Simulation summary

When Zn-site Sn in wurtzite zinc telluride (space group P63mc) (1 in 18) is calculated with DFT (r2SCAN), the ΔE_sub is 1.9 eV.